CsCl-type RhGa (1 1 0) surface, d_slab = 4.2 Å | r2SCAN meta-GGA | density of states within about 0.2 eV of the Fermi energy: 0.670 states/eV per atom
HfTi4N5 [I4/mmm], (110) surface, 6.4 Å film | r2SCAN meta-GGA | density of states within about 0.2 eV of the Fermi energy: 0.398 states/eV per atom
TiNb2Mo [Fm-3m], (110) surface, 6.8 Å film | HSE06 hybrid DFT | density of states within about 0.2 eV of the Fermi energy: 1.011 states/eV per atom
Mo₂AsS₂ (0 1 0) surface [P2₁/m], d_slab = 9.5 Å | HISS | density of states within about 0.2 eV of the Fermi energy: 0.231 states/eV per atom
ZrPd2Cu, (100) film, about 8 Å thick ({110} on the underlying tetragonal axes) | r2SCAN meta-GGA | density of states within about 0.2 eV of the Fermi energy: 0.868 states/eV per atom
TiNi2 [P63/mmc], (10-10) surface, 12.2 Å film | HSE03 | density of states within about 0.2 eV of the Fermi energy: 0.902 states/eV per atom
Rh₃BSn [I4/mcm] | r2SCAN+SOC | density of states within about 0.2 eV of the Fermi energy: 0.360 states/eV per atom
ScAlGe [C2/m] | DFT (PBEsol) | density of states within about 0.2 eV of the Fermi energy: 0.402 states/eV per atom | Hill-averaged shear modulus GH: 52.23 GPa | E_Hill: 131.5 GPa | ν (Hill average): 0.259 | polycrystalline longitudinal sound velocity: 5.960 km s⁻¹ | transverse wave speed cT in a polycrystalline solid: 3.401 km s⁻¹
HfZr2STe5 [Cm] | HSE03 | density of states within about 0.2 eV of the Fermi energy: 0.149 states/eV per atom
TlSe-type In₀.₅Ga₀.₅Se (1 0 0) surface [I4/mcm], d_slab = 12.1 Å | v2-sregTM | density of states within about 0.2 eV of the Fermi energy: 0.170 states/eV per atom
Nb₂Ru [P3̄m1] | MS1 | density of states within about 0.2 eV of the Fermi energy: 0.425 states/eV per atom
Fe5CoPt4 [Pmmm], (110) surface, 6.5 Å film | DFT (PBEsol) | density of states within about 0.2 eV of the Fermi energy: 1.004 states/eV per atom | spin polarization P close to the Fermi level: -56.29 % | max. atomic spin moment ms: 3.048 Bohr magnetons
MgYAuCu, (110) film, thickness ~7 Å, Pd replacing the outermost Au atoms | optB88-vdW (remark: doubtful) | density of states within about 0.2 eV of the Fermi energy: 0.660 states/eV per atom
V₂In (1 0 0) surface [I4/mmm], d_slab = 4.7 Å | HSE06 hybrid DFT | density of states within about 0.2 eV of the Fermi energy: 0.508 states/eV per atom
HfZrCS (112̄0) surface [R3m], d_slab = 6.7 Å | r2SCAN meta-GGA | density of states within about 0.2 eV of the Fermi energy: 0.421 states/eV per atom
Nb₆C₅N (101̄0) surface [P3̄1m], d_slab = 4.6 Å | r2SCAN meta-GGA | density of states within about 0.2 eV of the Fermi energy: 0.899 states/eV per atom
InAl8 [I4/mmm], (100) surface, 8.8 Å film | MS1 | density of states within about 0.2 eV of the Fermi energy: 0.362 states/eV per atom
Pt (0 0 1) surface [Fm3̄m], d_slab = 9.8 Å | DFT (PBEsol) | density of states within about 0.2 eV of the Fermi energy: 1.778 states/eV per atom
BaLaAu₂Sn₂ [P3̄m1] | N12 | density of states within about 0.2 eV of the Fermi energy: 0.615 states/eV per atom
Ti₃CuGa₃ (1 0 0) surface [C2/m], d_slab = 9.8 Å | HSE06 hybrid DFT | density of states within about 0.2 eV of the Fermi energy: 0.609 states/eV per atom
FePd₅ [Cmmm] | r2SCAN meta-GGA | density of states within about 0.2 eV of the Fermi energy: 0.702 states/eV per atom | spin polarization P close to the Fermi level: -51.73 % | max. atomic spin moment ms: 3.518 Bohr magnetons
Pt₃Si (1 0 0) surface [Pnma], d_slab = 5.5 Å | HSE06 hybrid DFT | density of states within about 0.2 eV of the Fermi energy: 0.478 states/eV per atom
V₄GeSiN₂ (112̄0) surface [P6̄m2], d_slab = 4.4 Å | r2SCAN meta-GGA | density of states within about 0.2 eV of the Fermi energy: 0.681 states/eV per atom
ScIrCoSn (1 1 0) surface [F4̄3m], d_slab = 6.7 Å | r2SCAN+rVV10 | density of states within about 0.2 eV of the Fermi energy: 0.486 states/eV per atom | spin polarization P close to the Fermi level: 6.50 % | max. atomic spin moment ms: 1.540 Bohr magnetons
In₃AsS₂ (0 1 0) surface [Immm], d_slab = 11.1 Å | r2SCAN meta-GGA (remark: doubtful) | density of states within about 0.2 eV of the Fermi energy: 0.186 states/eV per atom
Rh₂Sn (1 1 0) surface [Pnma], d_slab = 5.0 Å | r2SCAN meta-GGA | density of states within about 0.2 eV of the Fermi energy: 1.165 states/eV per atom
Ta₄Rh₅In (1 1 0) surface [P4/mmm], d_slab = 4.1 Å | HSE06 hybrid DFT | density of states within about 0.2 eV of the Fermi energy: 0.591 states/eV per atom
hcp Er | HSE06 hybrid DFT | density of states within about 0.2 eV of the Fermi energy: 0.589 states/eV per atom | spin polarization P close to the Fermi level: -11.65 % | max. atomic spin moment ms: 3.442 Bohr magnetons [observed: ordered moment = 9 μB (hcp, for Er, neutron diffraction)]
MgIrZn [I4mm] | r2SCAN+SOC | density of states within about 0.2 eV of the Fermi energy: 0.257 states/eV per atom | average band velocity magnitude at EF: 7.426 10⁵ m/s
Zr4TiIn3 [I4/mmm], (100) surface, 6.5 Å film | HSE06 hybrid DFT | density of states within about 0.2 eV of the Fermi energy: 0.897 states/eV per atom
Zr₂TiAl (1 1 0) surface [Fm3̄m], d_slab = 9.5 Å | HSE06 hybrid DFT | density of states within about 0.2 eV of the Fermi energy: 0.638 states/eV per atom | spin polarization P close to the Fermi level: -23.86 % | max. atomic spin moment ms: 1.847 Bohr magnetons
NdRh₂Ge₂ (1 0 0) surface [I4/mmm], d_slab = 6.2 Å | DFT (PBEsol) (remark: doubtful) | density of states within about 0.2 eV of the Fermi energy: 1.851 states/eV per atom | spin polarization P close to the Fermi level: 77.15 %